Calculated properties

vacant O site near the interface of the HfO2/SiO2 stack on the (001) face of Si, 0.7 Å into the amorphous SiO2 from interface 1, the upper (001) face of Si against SiO2, total charge 0, reaction: Si-Si + HF → Si-F + H-Si
functional: HSE06 + transition-state theory with a kT/h prefactor
remark: one path at one site in one model; an end point may not be fully relaxed; the path dips below its start; the reactants have a lower arrangement; not checked against measurements
decadic logarithm of the forward rate constant in 1/s, corrected for zero-point energy, at 125 °C: 0.2
decadic logarithm of the forward rate constant in 1/s, corrected for zero-point energy, at 400 °C: 5.7

a regular C-C bond near the interface of SiO2 on the polar faces of 4H-SiC (model 4), 1.1 Å into the 4H-SiC from interface 1, the Si face, (0001), of 4H-SiC against SiO2, total charge 0, reaction: C-C + H2 → C-H + H-C
functional: r²SCAN+rVV10 + transition-state theory with a kT/h prefactor
remark: one path at one site in one model; not checked against measurements
decadic logarithm of the forward rate constant in 1/s, corrected for zero-point energy, at 125 °C: -32.2
decadic logarithm of the forward rate constant in 1/s, corrected for zero-point energy, at 400 °C: -13.5
log10 k_−1 (k_−1 in s⁻¹, reverse step, ZPE-corrected) at 125 °C: -26.3
log10 k_−1 (k_−1 in s⁻¹, reverse step, ZPE-corrected) at 400 °C: -10.0

O dangling bond (backed by one Si) near the interface of SiO2 on Si0.75Ge0.25(001) strained to Si, 5.3 Å into the amorphous SiO2 from interface 1, total charge 0, reaction: O-H → bare O + H on a nearby anion
functional: HISS + transition-state theory with a kT/h prefactor
remark: one path at one site in one model; not checked against measurements
decadic logarithm of the forward rate constant in 1/s, corrected for zero-point energy, at 125 °C: -25.0
decadic logarithm of the forward rate constant in 1/s, corrected for zero-point energy, at 400 °C: -9.3
log10 k_−1 (k_−1 in s⁻¹, reverse step, ZPE-corrected) at 125 °C: 7.6
log10 k_−1 (k_−1 in s⁻¹, reverse step, ZPE-corrected) at 400 °C: 10.0

an O vacancy near the interface of amorphous SiO2 on amorphous InGaZnO4 (model 2), 0.5 Å into the amorphous InGaZnO4 from interface 2, total charge +2, reaction: H in the O vacancy + H on a nearby anion → the vacancy + H2
functional: r²SCAN + transition-state theory with a kT/h prefactor
remark: one path at one site in one model; an end point may not be fully relaxed; more than one step, with one saddle converged; not checked against measurements
decadic logarithm of the forward rate constant in 1/s, corrected for zero-point energy, at 125 °C: -12.6
decadic logarithm of the forward rate constant in 1/s, corrected for zero-point energy, at 400 °C: -2.0
log10 k_−1 (k_−1 in s⁻¹, reverse step, ZPE-corrected) at 125 °C: -16.3
log10 k_−1 (k_−1 in s⁻¹, reverse step, ZPE-corrected) at 400 °C: -4.1